Calculated properties

Task: estimate the HSE06 result for NbAuAg (Cmme, #67).
Answer: calculated bandgap energy 0.00 eV

Q: What does AM05 give for Ca2SF2 (P-3m1) (+4.5% shear strain between [0001] and [1-100])?
A: The calculated bandgap energy is 3.68 eV.

Task: estimate the HSE06 result for Li<sub>2</sub>GaAlO<sub>4</sub> (I-4, #82).
Answer: calculated bandgap energy 6.02 eV

Q: What does HISS give for Zn<sub>3</sub>TeS<sub>2</sub> (I2<sub>1</sub>2<sub>1</sub>2<sub>1</sub>, #24)?
A: The calculated bandgap energy is 2.45 eV.